Computed values

formula; symmetry; system; theory; remark; substitution energy [eV]
Al4Nb2Y; I4/mmm; W_Nb, 1 of 8 replaced; DFT-LDA; doubtful: it includes the strain energy of another functional's geometry; 0.33
Ni2Si2Zr; P4/nmm; W_Zr, 1 of 8 replaced; mBEEF; doubtful: it includes the strain energy of another functional's geometry; 3.65
Ir7Nb; Fm-3m; Ag_Ir (next to 12 Ir), 1 of 28 replaced; SevenNet-0 (machine-learned potential); -; 1.23
Zr2PdAu; P4/mmm; Cd substituting for Au, 1 in 8; r²SCAN; -; 0.99
Nb3Si2; P4/mbm; Ca_Nb (6-fold site), 1 of 18 replaced; r²SCAN; -; 1.72
CuSi3Sr; I4mm; In_Si (5-fold site), 1 of 27 replaced; MACE-MPA-0 (machine-learned potential); -; 0.40
Pt3S5Se; -; Cu_Pt (next to 6 S) in a sheet, 1 of 9 replaced; vdW-DF2; doubtful: it includes the strain energy of another functional's geometry; 1.78
Ge6Sn; Imm2; As_Ge (site 2 of 7), 1 of 24 replaced; DFT-LDA; doubtful: it includes the strain energy of another functional's geometry; 0.52
In4Ga4Se7Te; Pm; Pb substituting for In (site 1 of 4), 1 in 8; r2SCAN+rVV10; -; 1.51
V3RuRh4; Amm2; Ti substituting for V (site 1 of 3), 1 in 12; r²SCAN; doubtful: the cells may be in different spin or electronic states, so their differences needn't come from the stated change; -1.06
F6FrRh; R-3; Cl_F, 1 of 18 replaced; HSE; doubtful: the cells may differ in a second way, such as a distortion that only some of them made, so their differences needn't come from the stated change; 1.55
orthorhombic PtSi; Pnma; Zr substituting for Pt, 1 in 16; BEEF-vdW; -; 0.61
Ca3InNSb2; Immm; Te_Sb, 1 of 10 replaced; MACE-MPA-0 (machine-learned potential); -; -1.56
CdInSbSe; R3m; Zn_Cd, 1 of 7 replaced; mBEEF; doubtful: it includes the strain energy of another functional's geometry; 0.24
BiBr; P-1; Ge_Bi (site 3 of 4), 1 of 16 replaced; r²SCAN; doubtful: it includes the strain energy of another functional's geometry; 1.16
AlB2-type MgB2; P6/mmm; Cr substituting for Mg, 1 in 8; SCAN; doubtful: it includes the strain energy of another functional's geometry; 0.20
Al3B2InP6; P3m1; Pb_Al (site 1 of 3), 1 of 9 replaced; vdW-DF2; -; 3.30
CuGaN2Ti4; P-6m2; Co_Cu, 1 of 4 replaced; GAM; -; 0.30
infinite-layer CaCuO2; -; F_O, 1 of 16 replaced; SevenNet-l3i5 (machine-learned potential); -; -1.41
GaTi6Zn; Pm-3; Al_Ga, 1 of 4 replaced; GGA-PBEsol; -; 0.52
Ba5LiNb4O15; R-3m; N_O (site 1 of 3), 1 of 15 replaced; r2SCAN+D3(BJ); -; 2.87
γ-GeSe; P63mc; Au substituting for Ge (site 1 of 2), 1 in 16; rev-vdW-DF2; -; 0.71
La3Zn2Ga; P4/mmm; Li substituting for Zn, 1 in 8; vdW-DF; doubtful: it includes the strain energy of another functional's geometry; 0.74
Ga2HfTi; P4/mmm; Sc_Hf, 1 of 8 replaced; PET-OMAD-S (machine-learned potential); -; -0.18